DFT results

| Crystal | Space group | Theory | Result |
|---|---|---|---|
| Ag2PtNi | P4mm | r2SCAN | magnitude of ms(Ni) with SOC 0.85 Bohr magnetons; magnitude of ms(Pt) with SOC 0.22 Bohr magnetons |
| Pt4Pd7Rh | P-3m1 | r2SCAN | magnitude of ms(Rh) with SOC 1.11 Bohr magnetons; magnitude of ms(Pt) with SOC 0.18 Bohr magnetons; total spin magnetization with SOC 3.73 μB per formula unit |
| Zr3CrTe8 | R-3m | r²SCAN+rVV10 | magnitude of ms(Cr) with SOC 3.11 Bohr magnetons |
| AuPd3Cr | C2/c | r2SCAN | magnitude of ms(Cr) with SOC 3.46 Bohr magnetons |
| Pa2LaNa3Te6 | C2/m | r²SCAN+rVV10 | magnitude of ms(Pa) with SOC 1.33 Bohr magnetons |
| AuMn2Zr6 | Immm | r2SCAN | magnitude of ms(Zr) with SOC 0.31 Bohr magnetons; total spin magnetization with SOC 1.98 μB per formula unit |
| Co9Hf2Sc | R-3m | r2SCAN | magnitude of ms(Sc) with SOC 0.33 Bohr magnetons; magnitude of ms(Hf) with SOC 0.33 Bohr magnetons; total spin magnetization with SOC 11.53 μB per formula unit |
| TlAg2CoF8 | P2/m | r²SCAN+U | magnitude of ms(Co) with SOC 3.02 Bohr magnetons |